Computed values

OH-terminated α-cristobalite SiO2(101) with 4.9 OH nm⁻² as single silanols, reaction O-H* + AlH3(NEtMe2) → O-AlH2(NEtMe2)* + H2 (first ligand exchange), 1.63 nm² supercell; HSE06-D3(BJ)//r2SCAN+rVV10 (remark: not checked against measurements); pre-reaction adsorption energy (negative = energetically favorable): -0.96 eV; reaction energy from separated reactants to separated products: -2.16 eV; net energy change for adsorption plus surface reaction, starting from separated reactants and excluding product desorption: -2.26 eV; volatile by-product desorption energy: 0.10 eV